P21/c monoclinic phase of HfO₂ with Sr dopants on 6.25% of cation sites and Ta co-dopants on 12.5%, zero stress, one Hf₂₆Ta₄Sr₂O₆₄ special quasirandom structure (SQS) / r2SCAN+rVV10 (remark: not checked against measurements) / energy relative to the polar Pca21 phase: -54.8 meV per formula unit